Computed values

At the r²SCAN level, a neutral As vacancy in B6N3P2As (P3m1) (48-atom cell) shows a DOS near E$_{F}$ (about ±0.4 eV) of 0.075 states/eV per atom.